{"formula": "K2ZrWO6", "sg": "Fm-3m, cubic", "xc": "DFT-r2SCAN", "remark": "without LO-TO splitting", "top zone-centre optical mode [cm^-1]": 914}
{"formula": "KAlS2", "sg": "P-4m2, tetragonal", "xc": "DFT-PBEsol", "remark": "without LO-TO splitting", "top zone-centre optical mode [cm^-1]": 475}